formula & symmetry & theory & remark & energy of mixing from Ga and Al in the R-3m structure [meV/atom] \\
\hline
ordered Al$_{0.5}$Ga$_{0.5}$ & Cm, #8 & DFT-HSE06 & doubtful: the cell and its end members may not have kept one structure & -29.70 \\
AlGa$_{11}$ & Cm, #8 & DFT-PBEsol & doubtful: the cell and its end members may not have kept one structure & -2.421 \\